First-principles data

NiCo2O4 in I41/amd was studied in DFT (r2SCAN), where its a-axis lattice constant equals 5.666 Å and its c-axis lattice parameter equals 8.013 Å.

Pb_In in AgInTe2 in Pna21 (1 out of 8) was studied in DFT (r2SCAN), where its a-axis lattice constant equals 7.943 Å, its b lattice parameter equals 9.202 Å, its c-axis lattice parameter equals 7.568 Å, its avg. dopant–NN distance (4 neighbors) equals 3.014 Å and its change in cell volume per atom equals 1.323 %.

Within DFT (r2SCAN), Hf4RhCu in P4/mmm is found to have an a-axis lattice constant of 3.208 Å, a c-axis lattice parameter of 10.86 Å, a crystallographic density Dx of 13.07 g/cm³, an average nearest-neighbour interatomic distance of 2.829 Å and a shortest interatomic distance of 2.815 Å.

TiSiC2 in Pmc21 was studied in hybrid DFT (HSE06), where its a-axis lattice constant equals 3.231 Å, its b lattice parameter equals 5.876 Å, its c-axis lattice parameter equals 4.764 Å, its crystallographic density Dx equals 3.671 g/cm³, its average nearest-neighbour interatomic distance equals 1.904 Å and its shortest interatomic distance equals 1.857 Å.